Simulation summary

- alpha-Sn [Fd-3m]: GFN1-xTB (tight binding) G_VRH 17.59 GPa, E_VRH 47.97 GPa, single-crystal elastic constant C11 74.61 GPa, single-crystal elastic constant C12 50.91 GPa, single-crystal elastic constant C44 22.91 GPa, ν_VRH 0.364; vs lab value: C11 69 GPa (cubic, single crystal), C12 29.3 GPa (gray tin, 300 K), C44 36.2 GPa (gray tin); Sn (tetragonal (white tin), I41/amd): Young's modulus 53 GPa; Sn (tetragonal, I41/amd): Poisson's ratio 0.33 (298 K); Sn (β-Sn (white), I41/amd): shear modulus 19.9 GPa
- CaCo₂As₂, (101) slab, about 11 Å thick (on the ordered crystal's own axes), with Sb for the outermost As: DFT (r2SCAN) (remark: doubtful) work function φ 4.5 eV
- Ba2ZrTiO6 [Fm-3m]: DFT (r2SCAN) formation energy -3.5 eV/atom
- ZrTi2C [P63/mmc]: DFT (PBEsol) formation energy -0.5 eV/atom
- NaLiNb₂O₆ [#146], Na_Li⁰ defect, 40-atom cell: HSEsol calculated widest DOS gap near the Fermi level E_F 4.623 eV, calculated ε(lowest unoccupied) − ε(highest occupied) 4.623 eV
- paraguanajuatite (Bi₂Se₃), free-standing 2D crystal, 3 layers: DFT-LDA E_vac − E_CBM 5.3 eV
- HfTiCO [R3m]: DFT (r2SCAN) DOS within ~0.4 eV of E_F 0.352 states/eV per atom
- Ga₂AlN₂P [#8]: MACE-MPA-0 (machine-learned potential) G_VRH 55.70 GPa, E_VRH 142.2 GPa, ν_VRH 0.276, empirical Vickers hardness estimate 8.410 GPa